{"compound": "tetragonal CaGeTe₂", "space_group": "P4/mmm", "method": "WC", "remark": "doubtful: the result may have an error that comes from the set-up or the analysis", "average electron effective mass [m_0]": 0.12}
{"compound": "triclinic ordered AgCd₀.₅Zn₁.₅GaS₄", "space_group": "P1", "system": "-1.5% uniaxial deformation along [010]", "method": "DFT (PBEsol)", "average electron effective mass [m_0]": 0.15}